r2SCAN meta-GGA predicts that Cd$_4$GeTeS$_5$ (Cc, no. 9) has a total magnetic moment per atom of 0.00 μ_B/atom.

r2SCAN+rVV10 predicts that the bismuth indium telluride BiIn$_3$Te$_2$ (P$\bar{3}$m1, no. 164) has a volumetric mass density of 7.53 g cm⁻³, an E$_{hull}$ (compound itself excluded from the hull) of 40 meV per atom, a cohesive energy of 2.85 eV/atom and a total density of states (TDOS) at E$_F$ of 0.30 per eV per atom.

r2SCAN meta-GGA gives the barium zinc molybdenum oxide Ba$_4$ZnMo$_3$O$_{12}$ (Im$\bar{3}$m, no. 229) a mean atomic volume of 13.3 A^3/atom.

r2SCAN meta-GGA gives the (010) surface of Ga2AlN3 (Imm2) an IP of 6.04 eV.

r2SCAN meta-GGA predicts that Tm$_8$CAs$_6$ (Fm$\bar{3}$m, no. 225) has a mean atomic volume of 23.8 A^3/atom.

r2SCAN meta-GGA gives the hafnium nitride HfN (P6$_3$/mmc, no. 194) a shear modulus of elasticity of 174 GPa and an E of 432 GPa. Experiment gives HfN (NaCl type, Fm-3m) a Young's modulus of 464 GPa. Experiment gives HfN (cubic, Fm-3m) a shear modulus of 202 GPa.

r2SCAN meta-GGA predicts that Ca4YScN4 (P-3m1) (spin-orbit: if heavy) has a phonon-limited resistivity at room temperature along the most conductive direction (r2SCAN, with any spin-orbit correction) of 5.24 micro-ohm cm, a resistivity anisotropy ρ$_{max}$/ρ$_{min}$ (r2SCAN, with any spin-orbit correction) of 110.43, a phonon-limited resistivity at 77 K from the Ziman formula (r2SCAN, including any spin-orbit correction) of 0.61 micro-ohm cm, a (1/ρ)(dρ/dT) of the phonon-limited resistivity at room temperature in r2SCAN with any SOC correction of 0.426 % per K, a Drude momentum relaxation time of electrons at room temperature in r2SCAN, with any spin-orbit coupling correction included of 102.6 fs and a Drude plasma frequency from r2SCAN, SOC-corrected where applicable of 2.47 eV.

r2SCAN+U predicts that the hafnium molybdenum oxide Hf$_2$MoO$_6$ (P$\bar{1}$, no. 2) has a calculated band gap of 1.54 eV.

r2SCAN+rVV10 predicts that the magnesium cadmium arsenide MgCd$_2$As$_2$ (P$\bar{3}$m1, no. 164) has a mean atomic volume of 22.0 A^3/atom.

r2SCAN meta-GGA predicts that Li2MgGa (F-43m) has a 633 nm reflectivity contrast between light polarizations of 0 points.

r2SCAN meta-GGA predicts that the lithium nickel gallium germanide Li$_2$Ni$_9$Ga$_6$Ge$_2$ (R$\bar{3}$m, no. 166) has a ρ(300 K) for 8 nm × 8 nm wire from r2SCAN of 12.2 micro-ohm cm.

r2SCAN+rVV10 gives AgAuO3 (C2) a volumetric mass density of 9.27 g cm⁻³, an E$_{hull}$ (compound itself excluded from the hull) of 70 meV per atom and a cohesive energy of 3.24 eV/atom.

r2SCAN meta-GGA gives the titanium beryllium silicide Ti$_2$Be$_3$Si (Pmna, no. 53) a total magnetic moment per atom of 0.00 μ_B/atom.

r2SCAN meta-GGA gives TaW intermetallic (Cmmm, no. 65) a volumetric mass density of 18.01 g cm⁻³, an E$_{hull}$ (compound itself excluded from the hull) of -6 meV per atom, a cohesive energy of 8.07 eV/atom and a total density of states (TDOS) at E$_F$ of 0.67 per eV per atom.

isotropic Eliashberg theory in r2SCAN predicts that the barium palladium phosphide BaPd$_2$P$_2$ (I4/mmm, no. 139) (spin-orbit: if heavy) has an isotropic Migdal–Eliashberg critical temperature of 6.4 K.

r2SCAN+rVV10 predicts that Mg$_2$Sb$_3$B$_4$F$_{25}$ (P3, no. 143) has a bulk modulus of 30 GPa.

HSE06 hybrid DFT predicts that K$_2$GeSb$_2$ (Ibam, no. 72) has a calculated band gap of 0.87 eV.

Boltzmann equation in r2SCAN gives In$_2$Cu$_2$SeS$_3$ (C2, no. 5) a r2SCAN BTE coherent share of κ$_{lat}$ at room temperature of 1.55 %, a κ$_{ph}$ anisotropy ratio (max/min, 300 K, r2SCAN-BTE) of 1.20, a lattice thermal conductivity along the least conductive direction at room temperature (BTE, r2SCAN) of 6.36 W/(m K), a r2SCAN Boltzmann-equation mean phonon linewidth relative to frequency at room temperature of 2.80 % and a mean phonon thermal conductivity at room temperature calculated with the r2SCAN functional of 6.9 W/(m K).

r2SCAN meta-GGA gives BaB$_2$C$_8$ (Cm, no. 8) (temperature: 300) a proportion of heat-carrying phonon scattering due to four-phonon interactions in an r2SCAN BTE calculation at room temperature of 4.3 % and a phonon MFP at 50% of cumulative κ$_L$ at room temperature from the Boltzmann transport equation with r2SCAN of 42.3 nm.

r2SCAN meta-GGA predicts that a (001)-oriented surface of Ti$_4$Zr$_3$ScTlO$_{16}$ (P1, no. 1) (remark: may be polar) has a surface formation energy of 0.24 J/m^2.

r2SCAN meta-GGA gives a (311)-oriented surface of MnNiSn intermetallic (F$\bar{4}$3m, no. 216) a surface formation energy of 1.38 J/m^2.

r2SCAN, from the optical spectrum gives rock-salt LuTe a free-carrier plasma frequency ω$_p$ of 6.14 eV.

r2SCAN meta-GGA predicts that Sc$_2$NaAsS$_2$ (R$\bar{3}$m, no. 166) has an enthalpy of formation of -1.84 eV/atom.

anisotropic Eliashberg theory in r2SCAN predicts that NaSc2O3 (P-3m1, #164) (spin-orbit: if heavy) has a r2SCAN superconducting critical temperature from the anisotropic Eliashberg equations with any spin–orbit coupling (SOC) correction applied of 13.2 K.

r2SCAN meta-GGA gives the potassium gallium aluminum selenide K$_2$GaAlSe$_4$ (C2/c, no. 15) an enthalpy of formation of -1.25 eV/atom.

HSE06, on the structure from r2SCAN+U predicts that the iron titanium tantalum oxide FeTiTaO$_6$ (P4$_2$nm, no. 102) has a high-frequency dielectric constant of 5.55.

Meep, on r2SCAN gives Sc$_3$ZrAu$_4$ intermetallic (Im$\bar{3}$m, no. 229) (gap: HSE06, wavelength: 248, period: 100, width: 30, height: 150) an extinction ratio of the wire-grid polariser at a wavelength of 248 nm of 44.2 dB and a wire-grid transmittance T at λ = 248 nm of 43 %.

r2SCAN+rVV10 gives SrPb4Te5 (Immm) (anion: Te) a ΔE$_{rxn}$ for hydrolytic decomposition yielding H$_2$Te of 0.25 eV per H₂O.

GGA-PBEsol gives CaGeSi$_4$ (P$\bar{3}$m1, no. 164) a total magnetic moment per atom of 0.00 μ_B/atom.

r2SCAN meta-GGA gives the cesium hafnium oxide Cs$_2$HfO$_3$ (Cmce, no. 64) a total magnetic moment per atom of 0.00 μ_B/atom.

r2SCAN meta-GGA predicts that the strontium tin sulfide Sr$_3$SnS$_4$ (R$\bar{3}$m, no. 166) has a mean atomic volume of 27.0 A^3/atom.

HSE06 hybrid DFT predicts that Ga$_3$NaN$_3$H (P3m1, no. 156) has a total magnetic moment per atom of 0.00 μ_B/atom.